With PBE+U, we obtain for Na4TiCrO6 (C2/c) a lattice constant a of 5.326 Å, a lattice constant b of 9.301 Å, a lattice constant c of 11.04 Å and a β of the conventional cell of 100.1 °.
Calculations on inverse perovskite Sc3AlN with DFT-PBEsol yield a density of states within about 0.2 eV of the Fermi level of 0.457 states/eV per atom.